DFT (r2SCAN) gives the (101) surface of K2SrP4O12 [I-4] (remark: may be polar) a surface energy per unit area of 0.5 J/m².
DFT (r2SCAN) gives the Al₃BN₄ (1 0 1̄) surface [Cm] a surface energy per unit area of 2.0 J/m².
r²SCAN+rVV10 predicts that the BiTiNbO₆ (1 1̄ 0) surface [P1] has a surface energy per unit area of 1.0 J/m².
r²SCAN+rVV10 gives the NaAlTe₂ (1 0 0) surface [I4/mcm] a surface energy per unit area of 0.3 J/m².
r²SCAN+rVV10 predicts that the trirutile zinc tantalate (1 0 3) surface has a surface energy per unit area of 1.5 J/m².
DFT (r2SCAN) gives the Ca₂LaAgF₈ (1 0 1) surface [I4/mmm] a surface energy per unit area of 0.6 J/m².
DFT (r2SCAN) predicts that the La₂Pt₄Al₃ (0 4 1) surface [Cmce] has a surface energy per unit area of 1.2 J/m².
r²SCAN+rVV10 predicts that the (105) surface of ZnSnBi2 [I-42d] has a surface energy per unit area of 0.6 J/m².
DFT (r2SCAN) gives the (30-2) surface of Mg2HgZn2Se5 [C2] a surface energy per unit area of 0.4 J/m².
DFT (r2SCAN) gives the 6H hexagonal perovskite Ba₃SrTa₂O₉ (0001) surface a surface energy per unit area of 0.9 J/m².
DFT (r2SCAN) gives the (211) surface of CsCl-type GdAl [Pm-3m] a surface energy per unit area of 1.2 J/m².
r²SCAN+rVV10 predicts that the Sc₄SbTe₃ (2 0 1) surface [Cmmm] has a surface energy per unit area of 0.6 J/m².
DFT (r2SCAN) gives the Ag₂CdSnTe₄ (0 0 1) surface [I4̄] a surface energy per unit area of 0.3 J/m².
r²SCAN+rVV10 gives the YPd₅Al₂ (0 0 1) surface [I4/mmm] a surface energy per unit area of 1.9 J/m².
r²SCAN+rVV10 gives the Hf₂TiO₆ (3 1 0) surface [Pbcn] a surface energy per unit area of 1.7 J/m².
DFT (r2SCAN) gives a (0 1 0) slab of CsSrSiO₃(OH) [P2₁] (remark: may be polar) a surface energy per unit area of 0.6 J/m².